First-principles data

| compound | symmetry | system | theory | on-site force constant of Ir (softest direction) [eV/Å²] | on-site force constant of Ir (intermediate direction) [eV/Å²] | on-site force constant of Ir (stiffest direction) [eV/Å²] |
|---|---|---|---|---|---|---|
| alpha-Al2O3 | R-3c, No. 167 | Ir at the Al position (Ir_Al), uncharged | DFT (r2SCAN) | 43.3 | 47.1 | 47.1 |